Calculated properties

rev-vdW-DF2 run on Al [I4/mmm, no. 139], Au at a substitutional site, 1 in 36 finished: average DOS within approximately ±0.4 eV of the Fermi level = 0.380 states/eV per atom
HSE06 hybrid DFT run on Pt₂RhZn₄ [I4/mmm, no. 139], Al on the Zn site, 6.25% Al finished: average DOS within approximately ±0.4 eV of the Fermi level = 0.235 states/eV per atom